Task: estimate the B2GP-PLYP-D3(BJ)//ωB97X-D3(BJ) result for gaseous CF3CF2CH3 (name: 1,1,1,2,2-pentafluoropropane).
Answer: ionisation energy (vertical) 12.91 eV and adiabatic IP 11.48 eV

Task: estimate the B2GP-PLYP-D3(BJ)//ωB97X-D3(BJ) result for gaseous Ga(NMe2)3 (name: tris(dimethylamido)gallium) (remark: not checked against measurements).
Answer: adiabatic IP 7.28 eV, electron affinity E(optimized neutral) − E(optimized anion) 0.04 eV and first VDE of the corresponding monoanion 0.90 eV

Q: What does RPBE//r2SCAN+rVV10 give for the reaction N-AlMe(OiPr)* + N → N-Al(OiPr)(CH2)* + NH (hydrogen abstraction by a radical; following N-H* + AlMe2(OiPr) → N-AlMe(OiPr)* + CH4; the grafted Al is bonded to one N and one NH2 of the surface) on AlN(10-10), with one NH2 on each top Al and one H on each top N (0.93 nm² cell) (remark: not checked against measurements; no other adsorption site was searched)?
A: The energy change on reactant adsorption (adsorbed minus separated) is 0.04 eV.

Task: estimate the r2SCAN+rVV10//rev-vdW-DF2 result for Ni(EtCp)2 adsorbed on Al/Ni-terminated NiAl(110) (remark: the same calculation in rev-vdW-DF2 missed its lab check).
Answer: adsorption energy E<sub>ads</sub> (negative = bound) -1.03 eV and formation energy relative to Ni(s), CH<sub>4</sub>(g) and H<sub>2</sub>(g) 15.60 eV